Calculated properties

tetragonal Mg2CdZn2Te5 in I-4m2, electron transport by r²SCAN with spin–orbit coupling => maximum power factor divided by relaxation time at 300 K 2.4 ×10¹⁰ W/(m K² s), maximum power factor divided by relaxation time at 600 K 10 ×10¹⁰ W/(m K² s), maximum power factor divided by relaxation time at 900 K 23 ×10¹⁰ W/(m K² s)
rhombohedral Ca3GeN3 in R-3 by r2SCAN => Δa/a_0 in percent at a ΔV/V_0 of 1% 0.31, percent change in lattice parameter c per 1% change in volume 0.38
tetragonal DyRh4B4 in P42/nmc by r2SCAN => phonon cut-off frequency ν_max 758 cm⁻¹, average phonon frequency ⟨ω⟩ 289 cm⁻¹, Debye temperature from the first moment of the phonon density of states 555 K, widest phononic band gap 147 cm⁻¹, ZPE 53.8 meV/atom, constant-volume specific heat (Cv, 298 K) 0.300 J/g·K
tetragonal Sr3Sn2O7 in I4/mmm, electron transport by HSE06 with spin–orbit coupling => thermopower S with 1e+18 carriers/cm³ at 900 K -501 μV/K, thermopower S with 1e+19 carriers/cm³ at 900 K -306 μV/K, thermopower S with 1e+20 carriers/cm³ at 900 K -131 μV/K
tetragonal CaAgAsO4 in I-4 by r2SCAN (remark: has imaginary modes; without LO-TO splitting) => highest optical phonon frequency at Γ 816 cm⁻¹
YPO4·2H2O in C2/c by r²SCAN+rVV10 => Δa/a_0 in percent at a ΔV/V_0 of 1% 0.25, percent change in lattice parameter b per 1% change in volume 0.23, percent change in lattice parameter c per 1% change in volume 0.30
orthorhombic Ti2S in Pnnm, S 2p, reference: 2H-TaS2, in space group 194 by r2SCAN => binding energy with respect to E_F 163.34 eV, shift in binding energy 2.53 eV, initial-state component of the XPS chemical shift 2.29 eV, final-state contribution to the core-level shift 0.24 eV
tetragonal AgPN2 in I-42d by r2SCAN => electron Fröhlich coupling constant 0.848, conduction-band polaron binding energy 72 meV, electron polaron mass 0.56 m₀, Fröhlich coupling constant α for holes 1.48, E_bind of the hole polaron 127 meV, polaron-renormalized hole effective mass 1.9 m₀
rhombohedral La6RhO12 in R-3 by r²SCAN and HSE06 => ε_s 26.6
cubic CuCo4InSe8 in F-43m by r2SCAN => rms vibrational amplitude of copper along a single axis at T = 0 K 0.050 Å, rms vibrational amplitude of cobalt along a single axis at T = 0 K 0.038 Å, rms vibrational amplitude of indium along a single axis at T = 0 K 0.037 Å, rms vibrational amplitude of selenium along a single axis at T = 0 K 0.038 Å
tetragonal MgAl2SiN4 in I-42m by r2SCAN (remark: signs depend on the cell's orientation) => piezoelectric charge constant (d14) -2.7 pC/N, piezoelectric charge constant (d36) -5.2 pC/N
monoclinic Bi2TeO6 in P21/c by r2SCAN => rms vibrational amplitude of bismuth along a single axis at T = 298 K 0.104 Å, rms vibrational amplitude of tellurium along a single axis at T = 298 K 0.092 Å, rms vibrational amplitude of oxygen along a single axis at T = 298 K 0.116 Å
orthorhombic ScWO4 in Cmmm, calculated at 600 K by r²SCAN+U => median group speed of heat-carrying modes in the direction of poorest heat conduction 2.6 km/s, median τ_ph (heat carriers, lowest-κ direction) 5.4 ps
rhombohedral SrLaON in R3m by r2SCAN => constant-volume specific heat (Cv, 298 K) 0.349 J/g·K
monoclinic DyTaO4 in C2/c by r2SCAN => rms displacement u_rms of Dy along [100] at T = 298 K 0.062 Å, r.m.s. amplitude of vibration of dysprosium parallel to the b axis at 298 K 0.062 Å, root-mean-square displacement of dysprosium along the c axis at 298 K 0.064 Å, rms displacement u_rms of Ta along [100] at T = 298 K 0.056 Å, r.m.s. amplitude of vibration of tantalum parallel to the b axis at 298 K 0.061 Å, root-mean-square displacement of tantalum along the c axis at 298 K 0.053 Å
NdMg12 in I4/mmm by r2SCAN => rms vibrational amplitude of neodymium along a single axis at T = 0 K 0.041 Å, rms vibrational amplitude of magnesium along a single axis at T = 0 K 0.066 Å